formula & space group & theory & average volume per atom [A^3/atom] \\
\hline
Sc₂InC (scandium indium carbide) & R3̄m & DFT (r2SCAN) & 19 \\
Ba₆IrSb₂ (barium iridium antimonide) & P2₁/c & r2SCAN+rVV10 & 44 \\